Within r²SCAN, Si solute at the (21-31) twin boundary in hexagonal close-packed Ru (on a Ru site at a distance of 1.3 Å from the grain boundary plane, 1 solute atom per 0.93 nm² of boundary) (remark: this method missed its lab check) is found to have an impurity segregation energy with respect to the substitutional position in bulk Ru (negative = attractive) of -1.13 eV.